Computed values

crystal, symmetry, method, G [GPa], modulus of elasticity in tension [GPa]
monoclinic Cu2GeS3, -, r2SCAN+rVV10, 37, 97
ordered Ga0.25Al1.75O3, "R-3, #148", r²SCAN, 155, 386
Ho1 In1 Rh1, "P-62m, #189", PBEsol, 35, 96
Pr1 Rb1 Te4, "P4/nbm, #125", r²SCAN, 16, 40
Sc1 Si1 W1, "Pnma, #62", r²SCAN, 101, 252
YbSi2, P6/mmm, r²SCAN, 40, 103
Na3Sr2SbO6, Fddd, r²SCAN, 36, 93
Ni2 Te2 Y5, "Cmcm, #63", r²SCAN, 31, 80
Cu5Au7, C2/m, r²SCAN, 30, 83
Y4Mg3Sn, R-3m, r2SCAN+rVV10, 32, 80
Fe13 Pt3, "Amm2, #38", r²SCAN, 64, 173
Ca7 Ir16 Nb1 O48, "C2/m, #12", r²SCAN, 50, 132
Ba2 Ge1 P2, "P2_1/c, #14", r2SCAN+rVV10, 26, 65
As27 Ga26 Pt1, "F-43m, #216", r²SCAN, 39, 99
Ag6SiO4(SeO4), I41/amd, r²SCAN, 24, 67
Mn1 O6 Se2 Sr1, "P2_1/c, #14", r2SCAN+U, 19, 48
Al1 Fe7, "I4/mmm, #139", r²SCAN, 68, 180
Cl1 K3 Te1, "Pnma, #62", r2SCAN+rVV10, 6, 15
Al3 Au1 Nb2, "P6_3/mmc, #194", r²SCAN, 106, 262
Co1 Ge3 Lu8 O20, "P1, #1", r²SCAN, 55, 134
Bi2 Pt1 Sr3, "Pnma, #62", r2SCAN+rVV10, 23, 57
Sm5 Tl4, "I4/mmm, #139", r²SCAN, 21, 56
Cu1 Ga2 In3 Rh6, "Cmmm, #65", r²SCAN, 72, 191
Ba1 N2 Zr1, "P4/nmm, #129", r²SCAN, 42, 113